DFT results

## monoclinic Ni2Co2Ru (001) (No. 12), 10.6 Å thin film
r2SCAN meta-GGA results
total magnetic moment per atom: 1.28 μB/atom

## trigonal NiLaO6I (11-20) (No. 149), 7.8 Å thin film
r²SCAN+rVV10 results
total magnetic moment per atom: 0.07 μB/atom

## cubic MnSb2 (001) (No. 205), 12.9 Å thin film
r2SCAN meta-GGA results
total magnetic moment per atom: 1.08 μB/atom

## orthorhombic Ir4FeRu (110) (No. 47), 4.4 Å thin film
LDA+SOC results
total magnetic moment per atom: 0.38 μB/atom

## Co6Ni5 (P-1)
r2SCAN meta-GGA results
total magnetic moment per atom: 1.32 μB/atom

## orthorhombic FeLa3C3 (100) (No. 63), 8.6 Å thin film
DFT (PBEsol) results
total magnetic moment per atom: 0.26 μB/atom

## tetragonal CuTbSb2 (No. 129)
r2SCAN meta-GGA results
total magnetic moment per atom: 1.48 μB/atom

## orthorhombic NiCo3SiGe (No. 31)
DFT-LDA results
total magnetic moment per atom: 0.28 μB/atom

## monoclinic V2Se3 (010) (No. 8), 5.2 Å thin film
DFT (PBEsol) results
total magnetic moment per atom: 0.35 μB/atom

## orthorhombic Cr3CAs (No. 63)
DFT (PBEsol) results
remark: not the ground state; doubtful: it relaxed to a cell whose proportions differ from the given one's by over 8%
total magnetic moment per atom: 0.16 μB/atom

## tetragonal ZnNiPt2 (100) (No. 139), 5.8 Å thin film
HSE06 hybrid DFT results
total magnetic moment per atom: 0.45 μB/atom

## Fe13Si2 (C2/m), (100) surface, 11.3 Å film
WC results
total magnetic moment per atom: 1.85 μB/atom

## Fe2Co4CGe2, (101) film, about 12 Å thick ({111} on the underlying cubic axes), with Rh for the outermost Co
r2SCAN meta-GGA results
total magnetic moment per atom: 0.83 μB/atom

## tetragonal CoFeMn2 (100) (No. 139), 6.9 Å thin film
HSE06 hybrid DFT results
total magnetic moment per atom: 3.07 μB/atom

## tetragonal TiLaGe (No. 129)
HSE06 hybrid DFT results
remark: doubtful
total magnetic moment per atom: 0.20 μB/atom

## Sr2FeTaO6 (P21/c)
DFT (PBEsol) results
remark: not the ground state
total magnetic moment per atom: 0.50 μB/atom

## tetragonal Co2PrSi2 (100) (No. 139), 5.8 Å thin film
DFT (PBEsol) results
remark: doubtful
total magnetic moment per atom: 0.42 μB/atom

## CrFeSb4 (P2/m), (110) surface, 8.3 Å film
HSE12s results
total magnetic moment per atom: 1.11 μB/atom

## UPt3 (P63/mmc), (10-10) surface, 9.8 Å film
DFT (PBEsol) results
total magnetic moment per atom: 0.27 μB/atom

## inverse trirutile WCr2O6 (100) (No. 136), 9.1 Å thin film
r2SCAN meta-GGA results
remark: not the ground state
total magnetic moment per atom: 0.67 μB/atom

## Ni2PtCo3, (001) film, roughly 10 Å in thickness, outermost Co sites occupied by Fe
r2SCAN meta-GGA results
total magnetic moment per atom: 1.43 μB/atom

## orthorhombic RhLa3O7 (No. 63)
BLYP results
total magnetic moment per atom: 0.17 μB/atom

## monoclinic Zr2MnIn2Se6 (110) (No. 12), 10.9 Å thin film
HLE16 results
total magnetic moment per atom: 0.45 μB/atom

## hexagonal AlInCr4C2 (11-20) (No. 187), 7.2 Å thin film
DFT-LDA results
remark: doubtful
total magnetic moment per atom: 0.48 μB/atom

## CaMnAsH (P4/nmm)
DFT (PBEsol) results
total magnetic moment per atom: 0.42 μB/atom

## tetragonal CuNiCo (100) (No. 129), 6.2 Å thin film
HSE06 hybrid DFT results
total magnetic moment per atom: 0.94 μB/atom

## orthorhombic DySI (No. 59), sheet, 2 monolayers
rVV10 results
remark: not the ground state
total magnetic moment per atom: 1.67 μB/atom

## hexagonal CuCoRu2 (11-20) (No. 187), 3.9 Å thin film
HSEsol results
total magnetic moment per atom: 1.21 μB/atom

## hexagonal Co5Mo (10-10) (No. 189), 11.3 Å thin film
r2SCAN meta-GGA results
remark: doubtful
total magnetic moment per atom: 1.23 μB/atom

## double perovskite CoCa2TeO6 (010), 8.4 Å thin film
WC results
total magnetic moment per atom: 0.37 μB/atom

## cubic Be3MnSe4 (No. 215)
HSE06 hybrid DFT results
remark: not the ground state
total magnetic moment per atom: 0.62 μB/atom

## monoclinic AgCu3Br2Cl6 (No. 8)
optB88-vdW results
total magnetic moment per atom: 0.00 μB/atom